{"formula": "the aqueous oxidation of the Si-Ge bond of SiH3-GeH3 (a cluster model of SiGe) by H2O2 with F⁻", "case": "3 further explicit waters, etchant at 1 mol/L, its parts already together, multistep oxidation", "xc": "ωB97M-V/SMD//B3LYP-D4", "remark": "this method missed its lab check; ωB97M-V's barriers for Ge and SiGe are far above those from measured etch rates", "gas-phase electronic energy component of the Gibbs free energy of activation at 25 °C [kJ mol⁻¹]": 8.5, "continuum solvation contribution to the Gibbs energy of activation at 25 °C [kJ mol⁻¹]": 55.0, "ΔZPVE term in ΔG‡ (25 °C) [kJ mol⁻¹]": -6.4, "finite-temperature enthalpy correction to the Gibbs free energy barrier (without ZPVE) at 25 °C [kJ mol⁻¹]": 1.4, "−TΔS contribution to ΔG‡ at 25 °C [kJ mol⁻¹]": 44.5}
{"formula": "bare (111)-oriented nickel surface", "case": "ordered monolayer of the phosphonic acid C18H39O3P (R-PO(OH)2 → RPO3* + H2, R = octadecyl), Γ = 3.21 molecules nm⁻², 1/cell", "xc": "rev-vdW-DF2", "remark": "this kind of calculation missed its lab check; such tilts were far too large", "chain tilt angle from the surface normal [deg]": 56}
{"formula": "Co", "sg": "Fm-3m", "case": "under uniaxial tension along [111], all other stress components relaxed", "xc": "PBEsol", "lateral strain ε_lat normal to the plane containing the load axis and [1-10] at 1% longitudinal tensile strain [%]": -0.2, "lateral strain ε_lat normal to the plane containing the load axis and [1-10] at 2.5% longitudinal tensile strain [%]": -0.5, "lateral strain ε_lat normal to the plane containing the load axis and [1-10] at 5% longitudinal tensile strain [%]": -0.9, "lateral strain ε_lat normal to the plane containing the load axis and [1-10] at 7.5% longitudinal tensile strain [%]": -1.3, "lateral strain ε_lat normal to the plane containing the load axis and [1-10] at 10% longitudinal tensile strain [%]": -1.6}
{"formula": "2H-WSe2", "case": "substitutional P impurity at the Se site adjacent to a substitutional Ta impurity at the W site (P_{Se}–Ta_{W}), 2H polytype, at the measured lattice, charge 0, Cs symmetry, local vibrational mode: the 3rd highest of 3, mainly a stretch of Ta-P", "xc": "r2SCAN", "harmonic frequency [1/cm]": 352}
{"formula": "bare (110)-oriented copper surface", "case": "ordered monolayer of the thiol C8H18S (R-SH → RS* + ½ H2, R = octyl), Γ = 3.72 molecules nm⁻², 1/cell", "xc": "r²SCAN+rVV10 on rev-vdW-DF2 geometries", "remark": "this kind of calculation missed its lab check; without the metal adatoms that real thiolates bind; such changes were mostly too negative; a thicker slab binds a little more weakly", "work function change upon coating [eV]": -0.62}
{"formula": "α-Al2O3", "sg": "R-3c", "case": "substitutional C impurity at the O site adjacent to a Cu interstitial (C_{O}–Cu_{i}), lowest formation energy configuration for each q", "xc": "DD-r²SCAN", "remark": "not checked against measurements", "E(0/-) - E_VBM [eV]": 6.27, "pressure coefficient of the (0/-1) charge transition level with respect to the valence band edge [meV/GPa]": 14, "pressure coefficient of EC − ε(0/-1) [meV/GPa]": 36}
{"formula": "amorphous oxide with a metal composition of In:Ga:Zn = 4:1:1", "case": "O atom (bonded to 3 In and 1 Ga; 2.96 Å from the defect) at an O vacancy (charge 0; the missing O was bonded to 2 In and 1 Ga; nearest metals In at 1.3 Å, In at 1.9 Å, Ga at 2.6 Å, Zn at 3.1 Å and In at 3.9 Å)", "xc": "HSE06 on r²SCAN geometries", "remark": "such values missed their lab check; a learned potential made the glass", "¹⁷O quadrupolar coupling constant C_Q [MHz]": 3.89}
{"formula": "gaseous Zr(GeH3)(NMe2)3", "case": "name: tris(dimethylamido)(germyl)zirconium", "xc": "binary-encounter-Bethe (BEB) theory on Hartree-Fock orbitals with an ωB97M-V threshold", "remark": "not checked against measurements", "ionization rate constant Kiz for Maxwellian electrons at Te = 2 eV [m³/s]": 1.3e-15, "ionization rate constant Kiz for Maxwellian electrons at Te = 3 eV [m³/s]": 8.3e-15, "ionization rate constant Kiz for Maxwellian electrons at Te = 5 eV [m³/s]": 4.8e-14, "ionization rate constant Kiz for Maxwellian electrons at Te = 10 eV [m³/s]": 2.3e-13}
{"formula": "amorphous oxide with a metal composition of In:Ga:Zn = 1:1:4", "case": "Zn atom (neighbours O at 1.93, 1.94 and 2.05 Å; H at 1.86 Å; nearest metal Zn at 2.91 Å; 1.86 Å from the defect) at an O vacancy holding one H (charge +1; as H on metal; the missing O was bonded to 2 In and 2 Zn; nearest metals In at 1.9 Å, Zn at 2.0 Å, Zn at 2.2 Å, In at 3.0 Å and Ga at 3.0 Å)", "xc": "r²SCAN ΔSCF", "remark": "not checked against measurements; a learned potential made the glass; without the cell's charged background, about 0.2 eV higher per unit of positive charge", "Zn 2p BE shift vs. mean Zn BE of the defect-free film [eV]": 0.78}
{"formula": "near-interface trivalent germanium (two Ge back bonds, one O back bond), HfO2 on Ge(001)", "case": "0.4 Å into the Ge from interface 2, the lower (001) face of Ge against HfO2, total charge 0, reaction: Ge-H → bare Ge + H in a nearby bond", "xc": "RPBE", "remark": "one path at one site in one model; not checked against measurements", "energy barrier from the initial state to the transition state [eV]": 1.32, "reverse energy barrier [eV]": 0.39, "energy change of the reaction (products minus reactants) [eV]": 0.92}
{"formula": "gas-phase reaction HfCp2Cl2 + SiH(OSiH3)3 → HfHCpCl2 + Si(OSiH3)3(cyclo[CHCHCHCHCH])", "case": "second reactant: a molecular model of a hydride; surface modeled: silica", "xc": "ωB97X-D3(BJ)", "reaction entropy ΔSr (298 K, 1 bar) [J/(mol K)]": 20.5, "ZPE contribution to the enthalpy of reaction [kJ mol⁻¹]": -9.1}
{"formula": "wurtzite GaN", "case": "substitutional F impurity at the N site adjacent to a H interstitial (F_{N}–H_{i}), spin-polarized, total moment 0 μB at charge state +3 and 1 μB at charge state +2", "xc": "DD-r²SCAN", "remark": "one charge is never the lowest (negative U); the pair isn't bound at some charges; one vibration describes it poorly; such barriers missed their lab check, and real ones can be far lower", "classical barrier for hole capture at charge state +2 (configuration-coordinate diagram) [eV]": 0.61}